crystal & symmetry & case & functional & remark & result \\
\hline
*CH$_3$C(CH$_2$)(CH$_3$)NH$_2$ → *CH$_3$C(CH)(CH$_3$)NH$_2$ + *H over W(110) & - & - & rev-vdW-DF2 & - & C–H distance in the transition state, breaking bond 1.51 Å; ν‡ (magnitude of the imaginary frequency, fixed slab) 975 1/cm; net adsorbate charge at the transition state from Bader analysis -0.69 e; E$_{ZPE}$(TS) − E$_{ZPE}$(IS) -0.16 eV \\
F-covered SiO$_2$(0001) (α-quartz, 9.7 F/nm²) & - & etch step (*O)SiF3 + CHF3(g) → *OCHF2 + SiF4(g) (CHF3 breaking the last Si-O back bond; once the site has reacted with 1 HF), periodic slab with a lateral area of 1.44 nm² & r²SCAN+rVV10 & - & Δμ$_⊥$ per cell (outward positive, post-step minus pre-step surface, any gas product gone) -0.02 e Å \\
zinc-blende InP & F-43m & Mg on In's site next to a vacancy of P, charge +1, spin 1/2, about C3v symmetry, nucleus: Mg with 3 P at 2.46 Å, part of the defect, 4.65 Å from the atom with the most spin & DD-PBE0 on HSE06 geometries & this charge is never the stable one; the isotropic part lacks core polarization & ²⁵Mg isotropic hyperfine coupling constant 0.02 MHz; axial component b of the ²⁵Mg hyperfine tensor (A$_∥$ = A$_{iso}$ + 2b) -0.30 MHz \\
amorphous In-Ga mixed oxide with a molar In-to-Ga ratio of 2:1 & - & O atom (neighbours Ga at 1.96 Å (which has 5 O), In at 2.08 Å (6 O), In at 2.08 Å (5 O); 2.61 Å from the defect) at an O vacancy holding one H (charge +1; as H on metal; the missing O was bonded to 4 In; nearest metals In at 2.2 Å, In at 2.2 Å, In at 2.4 Å, In at 2.6 Å and In at 3.6 Å) & HSE06 ΔSCF on r²SCAN geometries & not checked against measurements; a learned potential made the glass; without the cell's charged background, about 0.2 eV higher per unit of positive charge & oxygen 1s core-level binding energy minus its mean value in the film without defects -0.43 eV \\
fluorinated monoclinic HfO$_2$(001) with a bridging-F coverage of 7.6 nm⁻² & - & recoil ejection of O from the surface, kick 25° from the outward normal at a random open azimuth to the O atom with 2 O-Hf bonds to the surface, 0.21 Å below the highest atom, 1.06 nm² cell at 0 K & RPBE on r²SCAN geometries & not checked against measurements & energy to remove a neutral O atom to infinity without relaxation 9.17 eV \\
amorphous phase of In-Ga-Zn-O with 1:2:1 cation stoichiometry & - & O atom (bonded to 1 In, 2 Ga and 1 Zn at 1.85 to 2.33 Å), pristine, quenched model 6 & HSE06 on r²SCAN geometries & such values missed their lab check; a learned potential made the glass & ¹⁷O quadrupolar coupling constant C_Q 4.12 MHz \\
In$_2$O$_3$ (amorphous) & - & O atom (bonded to 3 In at 2.03 to 2.15 Å) (the lower in coupling of 2 such), pristine, quenched model 7 & HSE06 on r²SCAN geometries & such values missed their lab check; a learned potential made the glass & ¹⁷O quadrupolar coupling constant C_Q 3.44 MHz \\
reaction Ru(CH2CHCHCH2)(PhEt)* → Ru(CH2CHCHCH2)* + PhEt* on Ru(10-15) precovered with 5.9 CO per nm² & - & 1.69 nm² cell, PhEt: ethylbenzene & rev-vdW-DF2 & this method missed its lab check on clean surfaces' barriers; the clean surface's value is doubtful; the saddle is mainly another motion than the bond's breaking & difference in gas-referenced transition-state energy between the covered and clean surfaces (covered − clean) 0.46 eV \\